First-principles data

HSE06 gives TaWB (space group P4/mbm, tetragonal) a lowest ω$_{opt}$(Γ) (< 0 if imaginary) of 98.12 cm⁻¹.
PBEsol gives Sr$_2$SnTe$_3$ (space group P$\bar{3}$m1, trigonal) (constrained to the Ca$_2$SnTe$_3$ lattice) a G$_{Hill}$ of 26.40 GPa, a modulus of elasticity (Hill average) of 68.65 GPa, an elastic tensor component C$_{11}$ of 90.15 GPa, an elastic tensor component C$_{12}$ of 29.41 GPa and an elastic tensor component C$_{13}$ of 49.93 GPa.
PET-OMat-S (machine-learned potential) gives Nb15In (space group Pm-3m) a bulk modulus of 159 GPa.
MACE-MPA-0 (machine-learned potential) gives PtFe$_{15}$ (space group Pm$\bar{3}$m, cubic) a cell volume per atom of 12.2 Å³ per atom.
MACE-MPA-0+D3(BJ) (machine-learned potential) gives C$_4$H$_9$NO$_4$Se (space group Pc, monoclinic) (under 2 GPa) a cell volume per atom of 9.4 Å³ per atom.
r2SCAN predicts that FeCoPd5 (space group R3m) has a crystal density of 10.84 g/cc, an average nearest-neighbour interatomic distance of 2.621 Å, a lattice parameter a of 2.732 Å, a c lattice constant of 46.02 Å and a ⟨d$_{NN}$⟩ (Pd site, 12-fold coordination) of 2.735 Å.
rev-vdW-DF2 gives Hf2ZrSe4Te2 (space group P-3m1) (+1.5% biaxial strain in the (0001) plane) a near-Fermi-level density of states (DOS, window half-width ≈ 0.2 eV) of 0.185 states/eV per atom, a strain energy E$_s$ of 4.188 meV atom⁻¹ and an average in-plane normal stress (+ tensile, − compressive) of 1.634 GPa.
PBEsol+SOC gives TiCrIrZn (space group F-43m) (-1% uniaxial strain along [001]) a net magnetic moment μ of 0.73 μB per atom.
rev-vdW-DF2 predicts that HfVSnS$_6$ (space group P3m1, trigonal) (AFM, alternating (10$\bar{1}$0) planes) has a near-Fermi-level density of states (DOS, window half-width ≈ 0.4 eV) of 0.378 states/eV per atom, a maximum atom-resolved spin moment of 0.922 μ_B and a ΔE with respect to the FM-initialized state of 79.82 meV per V atom.
MS-B86bl gives Pt$_4$Te$_3$Se$_5$ (space group Pm, monoclinic) (remark: doubtful: it includes the strain energy of another functional's geometry) a ΔE$_f$ of -0.29 eV atom⁻¹.
PBEsol gives HfCo6Sn (space group P4/mmm) a ΔE$_f$ of -0.04 eV atom⁻¹.
PET-MAD-S 1.6+D3(BJ) (machine-learned potential) predicts that KBaP (space group F$\bar{4}$3m, cubic) has a bulk modulus of 27 GPa.